CrRuBr6 (P2/m)
functional: r2SCAN+U+rVV10
heat of formation: -0.70 eV atom⁻¹

Tl2NiMnO6 (P21/c)
functional: DFT-PBE
heat of formation: -0.92 eV atom⁻¹

Cu2Ni2CoO5 (C2/m)
functional: r2SCAN+U
heat of formation: -1.03 eV atom⁻¹

tetragonal NaZn$_{4}$As$_{3}$ (P4/mmm)
functional: r2SCAN+rVV10
heat of formation: -0.28 eV atom⁻¹

triclinic Mn$_{3}$B$_{10}$ (P$\bar{1}$)
functional: DFT (r2SCAN)
heat of formation: -0.14 eV atom⁻¹

orthorhombic Na$_{2}$CaS$_{2}$ (Pbcn)
functional: DFT (r2SCAN)
heat of formation: -1.61 eV atom⁻¹

trigonal Li$_{2}$UN$_{2}$ (P$\bar{3}$m1)
functional: DFT (r2SCAN)
heat of formation: -1.10 eV atom⁻¹

rhombohedral Sr$_{3}$W$_{2}$O$_{9}$ (R$\bar{3}$c)
functional: r2SCAN+rVV10
heat of formation: -2.92 eV atom⁻¹